DFT results

| crystal | space group | method | remark | result |
|---|---|---|---|---|
| C8H16Au2N8Ni | C2/m, no. 12 | r2SCAN+rVV10 | - | net magnetic moment 0.06 μB per atom |
| Y6SnSb2Te3 | C2/m | r2SCAN+rVV10 | - | states at the Fermi level per eV per atom of its element (Y 4d) 0.52; states at the Fermi level per eV per atom of its element (Sn 5s) 0.003; states at the Fermi level per eV per atom of its element (Sn 5p) 0.11; states at the Fermi level per eV per atom of its element (Sb 5s) 0.003; states at the Fermi level per eV per atom of its element (Sb 5p) 0.076; states at the Fermi level per eV per atom of its element (Te 5s) 0.003 |
| BaGaON | Pca21, no. 29 | r2SCAN | - | energy above hull 68 meV/atom; cohesive energy 4.77 eV/atom; density 6.08 g/cm³ |
| KLiAl2Cl8 | R-3, no. 148 | r2SCAN+rVV10 | - | electron density of states mass 0.44 m_e; effective density of conduction states at 300 K 7.3e+18 per cm³; distance to the next conduction band 1.10 eV; hole mass 8.4 m_e; hole density of states mass 18 m_e; effective density of valence states at 300 K 1.9e+21 per cm³ |
| SrCa2SbN | P4/mmm, no. 123 | r2SCAN | - | volume 24.5 Å³ per atom |
| Ba3Hg10In | Immm, no. 71 | r2SCAN | - | plasma frequency 3.00 eV; rms Fermi velocity 4.81 ×10⁵ m/s; resistivity times mean free path 28.6 ×10⁻¹⁶ Ω m²; lowest plasma frequency 2.56 eV; highest plasma frequency 3.41 eV; resistivity times mean free path along best axis 24.1 ×10⁻¹⁶ Ω m² |
| VNi3Ga2 | P4/mmm, no. 123 | r2SCAN | metallic, and in good metals electrons carry most of the heat | bulk over shear modulus 3.14; longitudinal sound speed 5.53 km/s; transverse sound speed 2.62 km/s; mean sound speed 2.94 km/s; Debye temperature 383 K; minimum lattice thermal conductivity 1.1 W/(m K) |
| RbNaTcBr6 | P-31c, no. 163 | r2SCAN+rVV10 | - | mean spins with what they induce (Tc) 3 μB |
| cesium hypophosphite (CsH2PO2) | Pnma, no. 62 | r2SCAN | - | field gradient Vzz (Cs) 3.75 ×10²¹ V/m²; field gradient's asymmetry (Cs) 0.64; quadrupole coupling size (Cs) 0.311 MHz; highest NQR line (Cs) 0.064 MHz; field gradient Vzz (P) -2.24 ×10²¹ V/m²; field gradient's asymmetry (P) 0.32 |
| RbHgPaCl6 | P-31c | r2SCAN+rVV10 | - | electrons per atom (filled shells, Rb 4p) 6.0; band centre from the valence band top (filled shells, Rb 4p) -10.59 eV; electrons per atom (filled shells, Hg 5d) 10; band centre from the valence band top (filled shells, Hg 5d) -4.07 eV; electrons per atom (filled shells, Pa 6d) 2.5; electrons per atom (filled shells, Pa 5f) 1.6 |
| Ca4IrAg | C2/c, no. 15 | r2SCAN | - | reflectance (450 nm) 46 %; reflectance (550 nm) 56 %; reflectance (633 nm) 59 %; reflectance (650 nm) 60 % |
| Pd5Cu6Au | Immm | r2SCAN | - | volume 13.4 Å³ per atom |